Simulation summary

| compound | case | theory | remark | ²⁷Al quadrupolar coupling constant [MHz] | ∫(ρ↑ − ρ↓) dV over the atom's Voronoi cell [electrons] |
|---|---|---|---|---|---|
| aluminum nitride | silicon-on-aluminum substitution complexed with a zirconium-on-aluminum substitution, charge 0, spin 1, about C1 symmetry, nucleus: Al with 4 N at 1.84 to 1.90 Å, 3.22 Å from the atom with the most spin | r²SCAN on HSE06 geometries | - | -2.90 | 0.014 |
| sapphire (alumina) | germanium-on-aluminum substitution complexed with a magnesium-on-aluminum substitution, charge -1, spin 1/2, about C3 symmetry, nucleus: Al with 6 O at 1.85 to 2.00 Å, 3.53 Å from the atom with the most spin, mean of 3 alike | DD-PBE0 on HSE06 geometries | this charge is never the stable one | -3.75 | 0.002 |